* InGa2N3 [I-4m2], +2% biaxial strain in the (001) plane, other dimensions held: CHGNet 0.3.0 (machine-learned potential) (remark: without LO-TO splitting) maximum zone-center phonon frequency (no LO-TO splitting) 475 cm⁻¹